Simulation summary

With transition-state theory on r2SCAN+rVV10, we obtain for Mo(CO)6 adsorbed on a-SiO2 (4.1 Si-CH3/nm²) (1.45 nm² cell) (remark: not checked against measurements; one patch of a glass that a learned potential made; the slab may have a lower form) an Arrhenius activation energy E_a,des for desorption of the intact molecule, T = 250 °C of 0.44 eV, a log10 of the attempt frequency for molecular desorption in s⁻¹ at 250 °C of 16.7, a log10[k_des,mol (s⁻¹)] at 150 °C of 11.5 and a log10[k_des,mol (s⁻¹)] at 250 °C of 12.5.
Calculations on dicarbonyl(cyclopentadienyl)(ethyl)ruthenium adsorbed on a full inhibitor layer of acetic acid (bound by AcOH + NH2* → C2H3O2* + NH3; 4.3 per nm²), less one molecule per cell, on a-Si3N4 with an areal density of 4.3 per nm² for NH2 and 4.3 per nm² for NH (1.16 nm² cell) with transition-state theory on optB88-vdW//r2SCAN+rVV10 (remark: not checked against measurements; one patch of a glass that a learned potential made; the slab has a lower form; with estimated vibrations) yield an Arrhenius activation energy E_a,des for desorption of the intact molecule, T = 250 °C of 0.91 eV, a log10[k_des,mol (s⁻¹)] at 150 °C of 7.0, a log10[k_des,mol (s⁻¹)] at 250 °C of 9.1 and a log10[k_des,mol (s⁻¹)] at 350 °C of 10.5.
With transition-state theory on rev-vdW-DF2//r2SCAN+rVV10, we obtain for trimethylgallium adsorbed on a full inhibitor layer of (dimethylamino)trimethylsilane (bound by SiMe3(NMe2) + H* → SiC3H9* + C2H7N; 2.7 per nm²) on amorphous Al2O3 with 7.2 OH per nm² (1.11 nm² cell) (remark: not checked against measurements; one patch of a glass that a learned potential made; the slab has a lower form; with estimated vibrations) an Arrhenius activation energy E_a,des for desorption of the intact molecule, T = 250 °C of 0.43 eV, a log10[k_des,mol (s⁻¹)] at 150 °C of 11.0, a log10[k_des,mol (s⁻¹)] at 250 °C of 12.0 and a log10[k_des,mol (s⁻¹)] at 350 °C of 12.6.
Calculations on tetrakis(tert-butoxo)hafnium adsorbed on a full inhibitor layer of aniline (bound by aniline → C6H6N* + ½ H2; 1.9 per nm²) on bare Ru(0001) slab (1.57 nm² cell) with transition-state theory on r2SCAN+rVV10 (remark: not checked against measurements; with estimated vibrations) yield an Arrhenius activation energy E_a,des for desorption of the intact molecule, T = 250 °C of 1.41 eV, a log10 of the attempt frequency for molecular desorption in s⁻¹ at 250 °C of 22.1, a log10[k_des,mol (s⁻¹)] at 150 °C of 5.3, a log10[k_des,mol (s⁻¹)] at 250 °C of 8.5 and a log10[k_des,mol (s⁻¹)] at 350 °C of 10.7.
With transition-state theory on r2SCAN+rVV10, we obtain for N,N-dimethylaniline adsorbed on bare W(110) (1.13 nm² cell) an Arrhenius activation energy E_a,des for desorption of the intact molecule, T = 250 °C of 3.82 eV, a log10 of the attempt frequency for molecular desorption in s⁻¹ at 250 °C of 20.5, a log10[k_des,mol (s⁻¹)] at 150 °C of -25.0, a log10[k_des,mol (s⁻¹)] at 250 °C of -16.2, a log10[k_des,mol (s⁻¹)] at 350 °C of -10.4 and a log10[k_des,mol (s⁻¹)] at 450 °C of -6.1.